DFT results

## Cu3PdCa4 in Pmm2, no. 25
r2SCAN meta-GGA results
theoretical bandgap: 0.00 eV

## Ni4GeB in C2/c, no. 15, (130) surface plane, spin-paired calculation
r2SCAN meta-GGA results
surface energy σ: 1.72 J/m²

## LuTm3 in P63/mmc, no. 194
r2SCAN meta-GGA results
remark: 4f moments left out
maximum local magnetic moment: 0.33 μ_B
net magnetization: 0.23 T
modulus of the electron spin polarization P(E_F): 3 %
E(lowest non-FM order) − E(FM): 8 meV per magnetic atom

## MnCaF5 in C2/c, no. 15
r2SCAN+U results
bulk modulus B: 75 GPa

## Al3Cu7Ca2 in P2/m, no. 10
r2SCAN meta-GGA results
cell volume per atom: 15.7 Å³ per atom

## Hf3Cu3S8 in R-3m, no. 166
r2SCAN+rVV10 results
ΔE_f: -1.24 eV atom⁻¹

## La2MgMnO6 in R-3, (11-20) surface
r2SCAN meta-GGA results
surface energy σ: 1.33 J/m²

## Th4CS3 in Cmmm, no. 65
r2SCAN, harmonic results
lowest Γ-point optical phonon frequency (r2SCAN, negative if imaginary): 79 cm^-1
frequency of the top phonon branch at Γ at the r2SCAN level, ignoring LO-TO splitting: 355 cm^-1
lowest cell-doubling phonon frequency (r2SCAN, negative if imaginary): 48 cm^-1
r2SCAN most negative phonon frequency (0 if no imaginary modes): 0 cm^-1
maximum phonon energy ħω_max (r²SCAN): 356 cm^-1
average phonon frequency (r2SCAN): 190 cm^-1

## Sc2Se2S in Fddd
HSE06 hybrid DFT results
theoretical lowest direct bandgap: 1.62 eV

## La3AlO6 in Cmc21
r2SCAN meta-GGA results
calculated density: 5.76 g/cm³
energy relative to the most stable decomposition products: 23 meV per atom
energy of cohesion: 6.87 eV atom⁻¹

## Mn2Ba3O8 in R-3m, no. 166
r2SCAN+U results
ΔE_f: -2.46 eV atom⁻¹

## Zr3Cr2Ga6 in Pmmn, (011) surface
DFT (PBEsol) results
surface energy σ: 1.78 J/m²